Calculated properties

| compound | space group | case | method | result |
|---|---|---|---|---|
| C$_6$CrNbTa$_4$ | P2/m, #10 | - | hybrid DFT (HSE06) | density of states within about 0.4 eV of the Fermi energy 0.231 states/eV per atom; spin polarization around the Fermi energy -5.11 %; maximum local spin moment 2.565 μB |
| Ir$_2$RuSi$_2$ | P-3m1, #164 | - | hybrid DFT (HSE06) | computed E$_{gap}$ 0.0 eV |
| Mo$_3$S$_6$Te$_2$Ti | P3m1, #156 | biaxial ε$_∥$ = -0.8%, (0001) plane | BEEF-vdW | density of states within about 0.4 eV of the Fermi energy 0.303 states/eV per atom; strain energy E$_s$ 1.819 meV per atom; avg. in-plane stress (+ = tension) -1.607 GPa |
| MnNi3Ga2 | P-3m1 | spins parallel | OFR2 | density of states within about 0.4 eV of the Fermi energy 0.602 states/eV per atom; spin polarization around the Fermi energy -22.79 %; maximum local spin moment 3.428 μB |